Simulation summary

V_O with added H near the a-SiO2/a-InGaZnO4 interface, 3.1 Å into the amorphous InGaZnO4 from interface 2
functional: HSE06
remark: one site in one model; one charge is only metastable; the glass itself may hold the carrier; the passivant doesn't stay bonded at the defect; an unsure charge correction; its depth differs with its charge; this method missed its lab check
E(+3/+2) − E_V, with E_V of amorphous InGaZnO4: 2.63 eV

gas-phase ligand-exchange reaction WH2(O)F2 + BH3 → WH3(O)F + BH2F
functional: PW6B95-D3(BJ)//ωB97X-D3(BJ)
remark: not checked against measurements
singlet TS enthalpy at 298 K with respect to the isolated reactants (step 2 of 2): -99.8 kJ/mol